SiH3CH3(a) → CH3(a) + SiH3(a) on Si-terminated NiSi2(111) with 5.2 adsorbed CH2CHCH2 per nm², supercell area of 1.15 nm² by rev-vdW-DF2 (remark: this method missed its lab check on clean surfaces' barriers; the surface itself rearranges; the layer has a lower arrangement that the search missed; the barrier may be too high, as the path starts above the reactants' lowest state; the layer rearranges into a higher form than its reference, and a lower one may exist; the search may have missed a lower arrangement of the layer) -> forward activation barrier from the adsorbed reactant 3.34 eV, Ea,rev (from separately adsorbed products) 3.20 eV